DFT results

With r2SCAN+rVV10, we obtain for Hf(NEtMe)4 adsorbed on Si(100)-(2×1), with one F on each dimer atom (coverage 0.42 per nm², intact) (remark: not checked against measurements; partly dissociated, with a bond stretched by over 18%; at best metastable, as a reacted form is lower in r2SCAN+rVV10) a binding energy to the surface (negative if bound) of -1.23 eV.
Calculations on an ordered monolayer of the carboxylic acid C7H6O2 (R-COOH → RCOO* + ½ H2, R = phenyl) on bare Ta(110) substrate (4.35 molecules per nm², 2 per cell) with rev-vdW-DF2 (remark: not checked against measurements; a carboxylate has bent over, and binds through its carbon too) yield a SAM formation energy per molecule vs the unfunctionalized surface and gas-phase precursor (negative if exothermic) of -3.61 eV and an area-normalised energy of reaction between the uncoated substrate and the vapour (negative when exothermic) of -15.7 eV/nm².
With r2SCAN meta-GGA, we obtain for a Zn atom (neighbours O at 1.89, 1.96 and 2.02 Å; H at 1.68 Å; nearest metal Zn at 2.73 Å; 1.68 Å from the defect) at an O vacancy holding one H (charge +1; as H on metal; the missing O was bonded to 1 In and 3 Zn; nearest metals Zn at 1.7 Å, In at 1.9 Å, Zn at 2.2 Å, Zn at 2.7 Å and In at 3.3 Å) in amorphous indium zinc oxide with an atomic In:Zn ratio of 1:2 (remark: such values missed their lab check; a learned potential made the glass) a ⁶⁷Zn quadrupole coupling constant (C_Q) of -22.3 MHz and an asymmetry parameter of the nuclear quadrupole interaction of 0.45.
Calculations on F on O's site in hexagonal La2O3 [P-3m1] (on the O site with 6 La neighbours at a mean 2.73 Å, net spin 0 μB at charge +1 and 1 μB at charge 0) with DD-r2SCAN (remark: from an extrapolated curve; such values missed their lab check) yield an E_rel (q = 0, from the q = +1 geometry) of 0.91 eV and an electron–phonon coupling strength (Huang–Rhys factor) in charge state 0, from the geometry of charge state +1 of 26.
With ωB97M-V//ωB97X-D3(BJ), we obtain for the reactant complex of the gas-phase ligand exchange Ta(N(CH3)2)5 + AlH(CH3)2 → TaH(N(CH3)2)4 + Al(N(CH3)2)(CH3)2 (singlet) (remark: not checked against measurements) an enthalpy relative to the separated reactants at 298 K of -91.2 kJ/mol.
Calculations on a Cl atom (bonded to Mo; 4.0 Å above the adsorbate-free surface's top heavy atom) of intact adsorbed MoOCl4 on clean (1̄11)-oriented monoclinic HfO₂ surface (coverage 0.76 per nm²) with HSE06 ΔSCF on r2SCAN+rVV10 geometries (remark: its lab check passed, but had no case like this; less sure, as electrons probably drifted into a level that the hole pulls down) yield a Cl 2p3/2 BE (vs. E_vac of the adsorbate-free surface, one-point calibration to experiment) of 203.92 eV.
With LAK on r2SCAN geometries, we obtain for a Zn atom (neighbours O at 1.91, 1.92, 2.06 and 2.06 Å; nearest metal Ga at 2.86 Å; 6.32 Å from the defect) at an O vacancy holding one H (charge 0; as H on metal; the missing O was bonded to 2 Ga and 2 Zn; nearest metals Ga at 1.8 Å, Zn at 1.8 Å, Zn at 2.5 Å, Ga at 2.6 Å and Zn at 3.3 Å) in amorphous In-Ga-Zn oxide (In:Ga:Zn = 1:1:4) (remark: a learned potential made the glass; it may ionize in a larger cell; this form is never the stable one in HSE06) a s-orbital spin population in the atom's PAW sphere of 0.003 electrons, a p-orbital spin population in the atom's PAW sphere of 0.002 electrons and an atomic d spin population ρ_d within the PAW radius of 0.000 electrons.
Calculations on wurtzite AlN with Mg on 8.33% of the cation sites and Si on 8.33% of the cation sites ((0001) film at +1% biaxial strain, one quasi-random Al40Mg4Si4N48 cell, lowest unconstrained path found for polarization reversal in 48 formula units) with r2SCAN+rVV10 (remark: not checked against measurements) yield a transition-state energy for polarization switching, relative to the initial polar state of 83.3 meV per formula unit.